Computed values

According to scalar-relativistic LDA, a single gas-phase pair of neutral Ar and I atoms (lowest electronic state found, relative to the separated-atom limit) (remark: not checked against measurements) has an interatomic potential energy U(r) at r = 0.6 Å of 989.9 eV, an interatomic potential energy U(r) at r = 0.7 Å of 595.1 eV, an interatomic potential energy U(r) at r = 0.8 Å of 380.6 eV, an interatomic potential energy U(r) at r = 0.9 Å of 255.2 eV, an interatomic potential energy U(r) at r = 1 Å of 175.2 eV and an interatomic potential energy U(r) at r = 1.1 Å of 121.5 eV.

According to DFT (r2SCAN), a free-standing wire, 0.86 nm across and running along [110], of cubic NiAl [Pm-3m, #221] (20 atoms per unit cell, composition Al10Ni10) has a fraction of bulk bonds broken in the ideal cut (bond cutoff 2.97 Å) of 30 % and a fraction of undercoordinated atoms in the ideal bulk-cut structure of 80 %.

According to TASK, an O vacancy near the interface of HfO2/SiO2 on Si(110) (3.5 Å into the amorphous HfO2 from interface 2, the first interface of SiO2 with HfO2, at a site bonded to 3 Hf) (remark: one site in one model; one charge is only metastable; the defect moves or rebonds away from this site; a nearby site is lower; a lower state of another sort isn't counted; the same calculation in HSE06 missed its lab check) has a thermodynamic transition level ε(+1/0) relative to the Si valence band maximum of 2.10 eV.

According to CCSD(T)//PBE0-D3(BJ), the gas-phase reaction Si(vinyl)Cl3 → SiHCl3 + C2H2 (remark: not checked against measurements) has a ΔH‡_298K for a single step of 384.3 kJ/mol.